First-principles data

## Ta₁₆Li₁₅O₄₈ (R3)
r²SCAN results
occupation n_5d per Ta atom: 2.3
EF-referenced center of mass of the occupied Ta 5d partial DOS: -3.48 eV
occupation n_2p per O atom: 5.0
EF-referenced center of mass of the occupied O 2p partial DOS: -2.03 eV

## ZnRh₄Nb₃ (Pmma)
r²SCAN results
occupation n_4d per Nb atom: 4.2
EF-referenced center of mass of the occupied Nb 4d partial DOS: -2.76 eV
occupation n_4d per Rh atom: 8.3
EF-referenced center of mass of the occupied Rh 4d partial DOS: -3.05 eV
occupation n_3d per Zn atom: 9.9
EF-referenced center of mass of the occupied Zn 3d partial DOS: -7.43 eV

## InNi₇P₂ (I4/mmm)
r²SCAN results
occupation n_3p per P atom: 3.9
EF-referenced center of mass of the occupied P 3p partial DOS: -5.77 eV

## C₁₈H₉BF₁₀N₂ (P-1)
r²SCAN+rVV10 results
occupation n_2p per N atom: 3.8
normalized first moment of the occupied N 2p projected density of states about the VBM: -6.11 eV
occupation n_2p per F atom: 5.2
normalized first moment of the occupied F 2p projected density of states about the VBM: -6.61 eV

## Tl₆Hg₂Te₃ (P-1)
r²SCAN+rVV10 results
occupation n_5d per Hg atom: 9.9
EF-referenced center of mass of the occupied Hg 5d partial DOS: -7.41 eV
occupation n_6s per Tl atom: 1.8
EF-referenced center of mass of the occupied Tl 6s partial DOS: -5.85 eV
occupation n_6p per Tl atom: 1.3
occupation n_5s per Te atom: 1.8

## La₂TeO₆ (P2₁2₁2₁)
r²SCAN results
occupation n_5p per Te atom: 1.2
normalized first moment of the occupied Te 5p projected density of states about the VBM: -4.66 eV
occupation n_2p per O atom: 4.9
normalized first moment of the occupied O 2p projected density of states about the VBM: -1.69 eV

## NaGa2I3 (I4/mmm)
r²SCAN+rVV10 results
occupation n_4s per Ga atom: 1.9
normalized first moment of the occupied Ga 4s projected density of states about the VBM: -3.98 eV
occupation n_4p per Ga atom: 1.1
occupation n_5p per I atom: 5.3
normalized first moment of the occupied I 5p projected density of states about the VBM: -2.70 eV

## Zn₂Ni₅La₂ (R-3m)
r²SCAN results
occupation n_3d per Zn atom: 9.9
EF-referenced center of mass of the occupied Zn 3d partial DOS: -7.49 eV